We ran r2SCAN meta-GGA on a neutral V(Rh) center in Mg₂Rh₅GaB₂ (#127) (site 8j at 0.07 0.22 0.5, Rh-rich) and found that its defect formation energy is 2.31 eV. We ran r2SCAN meta-GGA on a neutral Ni vacancy in Ni7Ir (Fm-3m) (site 4a at 0 0 0, Ni-rich) and found that its defect formation energy is 1.22 eV. When a neutral V(Ca) center in CaPd₂Ge₂ (#139) (Ca-rich) is calculated with r2SCAN meta-GGA, the defect formation energy is 3.49 eV. We ran r2SCAN meta-GGA on a neutral V(Ga) center in ScPd₂Ga (#225) (Ga-rich) (remark: ends as Pd on Ga's site beside a vacancy of Pd) and found that its defect formation energy is 1.24 eV. We ran r2SCAN meta-GGA on a neutral V(C) center in Nb₁₀C₇ (#12) (site 4g at 0 0.4 0, C-rich) and found that its defect formation energy is 1.54 eV. We ran r2SCAN+rVV10 on a neutral O vacancy in TlTaOBr2Cl2 (C2) (O-rich) and found that its defect formation energy is 6.14 eV. We ran r2SCAN meta-GGA on a neutral V(Ba) center in barium magnesium niobate (#164) (site 2d at 1/3 2/3 0.33, Ba-rich) and found that its defect formation energy is 9.69 eV. We ran r2SCAN meta-GGA on a neutral V(Si) center in CrB-type yttrium monosilicide (#63) (Si-rich) and found that its defect formation energy is 2.66 eV. When a neutral Cd vacancy in MgCdO2 (R-3m) (Cd-rich) is calculated with r2SCAN meta-GGA, the defect formation energy is 4.60 eV. When a neutral Mg vacancy in Sc3MgRu2 (P4/mmm) (Mg-rich) is calculated with r2SCAN meta-GGA, the defect formation energy is 1.24 eV. We ran r2SCAN meta-GGA on a neutral V(Si) center in CaZnSi₃O₈ (#2) (site 2i at 0.37 0.72 0.22, Si-rich) and found that its defect formation energy is 12.52 eV. We ran r2SCAN meta-GGA on a neutral Ca vacancy in CaRhO3 (Cmcm) (Ca-rich) and found that its defect formation energy is 7.46 eV.